Calculations on Mn7Y8LaO24 in P-1, No. 2 with r²SCAN+U yield a magnetization M of 0.70 μB/atom. With r²SCAN+rVV10, we obtain for the chalcopyrite zinc tin arsenide (102) surface in I-42d, No. 122 an E_surf of 0.83 J m-2. With r2SCAN, we obtain for a neutral Zr vacancy in Zr3MnPd12 in P4/mmm a change in total supercell magnetisation on introducing a vacancy of 0.00 μ_B. Calculations on Al3Co9Ti4 in I4/mmm, No. 139 with r2SCAN yield a calculated band gap of 0.00 eV. Calculations on the (100) surface of Zr6Pd16Si7 in Fm-3m with r2SCAN yield an E_surf of 1.71 J m-2. Calculations on Zn2InAsSe2 in Pmn21 with r²SCAN+rVV10 yield a magnetization M of 0.00 μB/atom. Calculations on Zr5Bi2O13 in P21/c, No. 14 with r2SCAN yield an average volume per atom of 13.1 A^3/atom. With PBEsol, we obtain for the Pt3Mg (221) surface in Pm-3m, No. 221 an E_surf of 1.95 J m-2. Calculations on WSm6O12 in R-3, No. 148 with HSE06 (remark: 4f levels left out) yield a calculated minimum direct band gap of 4.61 eV. With r2SCAN, we obtain for LiIrO3 in C2/m a maximum local magnetic moment of 0.75 μ_B, a magnetisation μ_0M of 0.00 T and a lowest energy among non-FM spin configurations, referenced to FM of -25 meV per magnetic atom. Calculations on the Al2MnNiBe2O8 (112) surface in P21/c, No. 14 with r²SCAN+U yield an E_surf of 1.61 J m-2. With r2SCAN, we obtain for RhAuCd2 in P4/mmm a magnetization M of 0.00 μB/atom. Calculations on TiCu2Ga7 in I4/mmm with r2SCAN yield a ΔE_f of -0.17 eV per atom. Calculations on Ba3Pt7Au8 in P-62m with r2SCAN yield a calculated density of 14.93 g cm⁻³, a decomposition energy (negative if stable) of 6 meV atom⁻¹, a crystal binding energy relative to isolated atoms of 4.60 eV per atom and a D(E_F) of 0.38 per eV per atom. Calculations on Li2WO4·H2O in Ama2, No. 40 with r2SCAN yield a shear modulus of elasticity of 12 GPa and a Young's modulus of 30 GPa. Calculations on ZrSc2C2 in R-3m, No. 166 with r²SCAN+rVV10 yield a calculated density of 4.20 g cm⁻³, a crystal binding energy relative to isolated atoms of 6.71 eV per atom and a D(E_F) of 0.417 per eV per atom.